First-principles data

## bulk fcc Cu without defects, ideal tension perpendicular to (117), 0 K, in-plane lattice held, zero shear strain, minimum-size cell with no slip freedom
r2SCAN results
mean lateral stress at maximum σ$_{n}$, tensile stresses positive: 15.9 GPa

## Σ11 (113)[1-10] symmetric tilt grain boundary in fcc Ir, cutoff 450 eV, 22-site bicrystal, shortest transverse dimension 2.7 Å, GBs spaced 13 Å, strained in tension along the normal at 0 K with transverse lattice vectors frozen
r2SCAN results
remark: less sure, as a step didn't converge; a rearranged structure's, as it gave way in part first, so it may depend much on the loading steps
mean lateral stress at maximum σ$_{n}$, tensile stresses positive: 19.0 GPa
shear stress τ on the boundary plane at maximum σ$_{n}$: 0.0 GPa